V$_{2}$Ni (Fmmm, orthorhombic) (biaxial ε$_{∥}$ = -1%, (010) plane) was studied in HSE06 (remark: without LO-TO splitting), where its highest optical phonon frequency at Γ equals 323 1/cm.
Within PBEsol, Cu$_{2}$CdTiS$_{4}$ (I$\bar{4}$2m, tetragonal) is found to have a lowest zone-centre optic mode frequency (negative when imaginary) of 58.59 1/cm.
Within evGW0@r2SCAN, Hg$_{3}$MgSeTe$_{3}$ (Pmm2, orthorhombic) is found to have a computed bandgap of 0.5 eV.
Within HSE06, GaAl$_{2}$Sb$_{3}$ (C222$_{1}$, orthorhombic) is found to have a computed E$_{g}$ (direct) of 1.560 eV.
Within r2SCAN, eta-AuSn4 (Ccce) (+1.6% biaxial strain in the (010) plane) is found to have a lowest zone-centre optic mode frequency (negative when imaginary) of 27.72 1/cm.
SnGeSi3 (R3m) was studied in r2SCAN+rVV10, where its average volume per atom equals 23 Å^3/atom.
Cd$_{2}$HgZnTe$_{4}$ (P3m1, trigonal) was studied in HISS, where its lowest zone-centre optic mode frequency (negative when imaginary) equals 23.47 1/cm.
Within r2SCAN, Mn$_{2}$FePt$_{9}$ (P$\bar{3}$m1, trigonal) is found to have a compression modulus of 235 GPa.
Within CHGNet 0.3.0 (machine-learned potential), ordered In$_{0.25}$Al$_{0.75}$N (R3m, rhombohedral) (biaxially strained by +3.6% in the (0001) plane, cell otherwise fixed) is found to have an E$_{strain}$ of 34.04 meV/atom and a mean in-plane stress (negative in compression) of 11.40 GPa.
SrMgZn2F8 (Cmmm) (+1.6% biaxial strain in the (001) plane) was studied in B1WC, where its computed E$_{g}$ (direct) equals 6.743 eV.
Within PBEsol, ScMn$_{5}$ (F$\bar{4}$3m, cubic) (remark: not the ground state; without LO-TO splitting) is found to have a highest optical phonon frequency at Γ of 338 1/cm.
Ni$_{2}$CuAl (Fmmm, orthorhombic) was studied in LAK, where its density of electronic states g(E) within roughly 0.4 eV on either side of the Fermi level equals 0.377 states/eV per atom.
BaMg$_{2}$AgGe (I4mm, tetragonal) was studied in r2SCAN, where its product of resistivity and electron mean free path along the c direction equals 19.72 10⁻¹⁶ Ω m².
CrGeS$_{2}$ (R$\bar{3}$m, rhombohedral) was studied in PBEsol (remark: not the ground state), where its lowest zone-centre optic mode frequency (negative when imaginary) equals 32.05 1/cm.
Within HSE06, Ba$_{2}$AgO$_{4}$ (I4/mmm, tetragonal) is found to have a compression modulus of 99 GPa.
Within PBEsol, Pb$_{2}$AlNbO$_{6}$ (Fm$\bar{3}$m, cubic) is found to have a harmonic average of the effective mass of holes over crystal directions of 0.424 m0, a G$_{VRH}$ of 95.47 GPa, a VRH Young's modulus of 244.4 GPa, a C$_{11}$ of 291.8 GPa, a C$_{12}$ of 131.8 GPa and a C$_{44}$ of 107.5 GPa.